DFT results

* RbKZnPb (#11), carriers: electrons: a thermal average over PBEsol's bands (fitted to HSE06's, with spin-orbit coupling) m*_cond (electrons) 0.61 m₀